DFT results

1. low-cristobalite SiO₂(101) with 4.9 NH₂ per square nanometre, etch step (*O)2SiF2 + HF(g) + H2O(g) → (*O)SiF3 + *OH + H2O(g) (HF breaking the Si-O back bond, with H2O as the proton's relay; once the site has reacted with 1 HF), 1.63 nm² cell: HSE06-D3(BJ)//r2SCAN+rVV10 (remark: not checked against measurements; the surface is metastable, as it has a lower form) co-adsorption energy of both molecules before reaction (negative if bound) -1.26 eV, reaction energy (from the separated reactants to the separated products) -0.14 eV, reaction energy (from the separated reactants to the separated products, at the best site found) -0.40 eV, reaction energy (from the separated reactants to the adsorbed products, before desorption) -0.76 eV
2. β-Si₃N₄(0001) with surface group densities of 6.0 nm⁻² for OH and 6.0 nm⁻² for NH, etch step (*N)Si(OH)3 + H2O(g) + H2O(g) → *NH + H2O(g) + Si(OH)4(g) (H2O breaking the last Si-N back bond, with a second H2O as the proton's relay; once the site has reacted with 2 H2O), 1.50 nm² cell: r2SCAN+rVV10 (remark: not checked against measurements; the reference surface relaxed to a lower form; the surface is metastable, as it has a lower form) co-adsorption energy of both molecules before reaction (negative if bound) -1.24 eV, reaction energy (from the separated reactants to the separated products) -0.04 eV, reaction energy (from the separated reactants to the adsorbed products, before desorption) -1.63 eV, desorption energy of both gaseous products 1.59 eV
3. SH/H-terminated Ge(100)-(2×1), one SH and one H per dimer, with the SH groups all on one side of the row, etch step (*Ge)2(*GeH)Ge(SH) + HF(g) + HF(g) → (*Ge)(*GeH)GeF(SH) + *GeH + HF(g) (HF breaking the Ge-Ge back bond, with a second HF as the proton's relay), at a site where one Ge atom starts bonded to S at 2.26, Ge at 2.45, Ge at 2.46, Ge at 2.50 Å, 1.28 nm² cell: HSE06-D3(BJ)//r2SCAN+rVV10 (remark: not checked against measurements) co-adsorption energy of both molecules before reaction (negative if bound) -0.86 eV, reaction energy (from the separated reactants to the separated products) 0.68 eV, reaction energy (from the separated reactants to the separated products, at the best site found) 0.38 eV, reaction energy (from the separated reactants to the adsorbed products, before desorption) 0.25 eV